DFT results

the Ag2MgGeO4 (112) surface (I-4, #82) was studied in DFT (r2SCAN), where its surface energy equals 0.89 J/m².

the BaIn2Te4 (131) surface (Cccm, #66) was studied in r2SCAN+rVV10, where its surface energy equals 0.41 J/m².

the AgZnGaTe3 (011) surface (C2221, #20) was studied in DFT (r2SCAN), where its surface energy equals 0.29 J/m².

Within DFT (r2SCAN), the (10-17) surface of Ba2AsCl (R-3m) is found to have a surface energy of 0.36 J/m².

Within DFT (r2SCAN), the Al5As3Se3 (110) surface (Pmm2, #25) is found to have a surface energy of 0.86 J/m².

Within r2SCAN+rVV10, the BrF5 (021) surface (Cmc21, #36) is found to have a surface energy of 0.14 J/m².

the Zr4CN (101) surface (Imma, #74) was studied in DFT (r2SCAN), where its surface energy equals 1.88 J/m².

Within DFT (r2SCAN), the Hf (211) surface (Im-3m, #229) is found to have a surface energy of 1.48 J/m².

Within r2SCAN+rVV10, the Ag2Ga2Te3Se (001) surface (C2, #5) is found to have a surface energy of 0.45 J/m².

the BaZn2Si2O7 (110) surface (Cmcm, #63) was studied in DFT (r2SCAN), where its surface energy equals 0.81 J/m².

the ThRu2Al10 (021) surface (Cmcm, #63) was studied in DFT (r2SCAN), where its surface energy equals 1.58 J/m².

Within DFT (r2SCAN), the AgInGeSe4 (100) surface (I-4, #82) is found to have a surface energy of 0.56 J/m².

the Zr2Ir3In2 (0001) surface (R3m, #160) was studied in DFT (r2SCAN), where its surface energy equals 1.45 J/m².

the YHf3N4 (0001) surface (R-3m, #166) was studied in DFT (r2SCAN), where its surface energy equals 2.24 J/m².

the Zr5Sb3O (10-12) surface (P63/mcm, #193) was studied in DFT (r2SCAN), where its surface energy equals 1.06 J/m².

Within DFT (r2SCAN), the (110) surface of CuZn2InS4 (Pmn21) is found to have a surface energy of 0.40 J/m².

Within r2SCAN+rVV10, the CaZnSn2As4 (101) surface (I-4, #82) is found to have a surface energy of 0.58 J/m².

The (010) surface of AgGe2As3 (Cc) was studied in DFT (r2SCAN) (remark: perhaps lowered by a distortion), where its surface energy equals 0.57 J/m².

Within DFT (r2SCAN), the (100) surface of Mg6GeO8 (Fm-3m) is found to have a surface energy of 1.06 J/m².

Within DFT (r2SCAN), the W5N6 (30-34) surface (P63/mcm, #193) is found to have a surface energy of 2.18 J/m².

Within r2SCAN+rVV10, the RbAuS3 (110) surface (C2/c, #15) is found to have a surface energy of 0.26 J/m².

Within DFT (r2SCAN), the (001) surface of Er2PtAu (Pmc21) is found to have a surface energy of 1.30 J/m².

the SrRu2O6 (0001) surface (P-31m, #162) was studied in DFT (r2SCAN), where its surface energy equals 0.87 J/m².

the luzonite-type InGa3P4 (110) surface was studied in r2SCAN+rVV10, where its surface energy equals 0.97 J/m².

Within r2SCAN+rVV10, the Mg2Ge2As3P (11-1) surface (C2, #5) is found to have a surface energy of 0.82 J/m².

Within DFT (r2SCAN), the MgHg2Te3 (13-3) surface (Cc, #9) is found to have a surface energy of 0.22 J/m².

Within DFT (r2SCAN), the Zr3Al3C (110) surface (Fd-3m, #227) is found to have a surface energy of 1.85 J/m².

Within DFT (r2SCAN), the Ti3GaC2 (10-10) surface (P63/mmc, #194) is found to have a surface energy of 2.10 J/m².

The (110) surface of Cu2CdGeTe4 (I-42m) was studied in r2SCAN+rVV10 (remark: may be polar), where its surface energy equals 0.53 J/m².

Within DFT (r2SCAN), the Nb2Cr2C3 (201) surface (C2/m, #12) is found to have a surface energy of 1.99 J/m².

the GaTiTaO6 (110) surface (Pna21, #33) was studied in DFT (r2SCAN), where its surface energy equals 1.35 J/m².

Within DFT (r2SCAN), the ZrPdGe (112) surface (Pnma, #62) is found to have a surface energy of 1.85 J/m².